First-principles data

At the r2SCAN+rVV10 level, a short-circuited Pt(111)/wurtzite Al₀.₆₇Sc₀.₃₃N(0001)/Pt(111) capacitor (8 cation planes thick, ordered alloy with zigzag chains of the rarer cation, fcc Pt strained to fit the film, abrupt single-domain model, with 1/3 H added for each outermost cation at its top interface, polarized toward the top interface, at the interface that the polarization points toward) (remark: not checked against measurements) shows a number of contacts per unit area between film H and electrode Pt atoms of 10.9 per nm², a minimum d(H–Pt) across the interface (film H, electrode Pt) of 1.79 Å, a mean interfacial bond length between film H and electrode Pt of 1.82 Å, a number of contacts per unit area between film Al and electrode Pt atoms of 7.2 per nm², a minimum d(Al–Pt) across the interface (film Al, electrode Pt) of 2.56 Å and a mean interfacial bond length between film Al and electrode Pt of 2.61 Å.